monoclinic Cu₂SiTe₃ (Cc, #9) was studied in r²SCAN, where its volume equals 26.0 Å³ per atom.
Within rigid-ion Morse (force field), rhombohedral ZnSnO₃ (R32, #155) is found to have a volume of 11.1 Å³ per atom.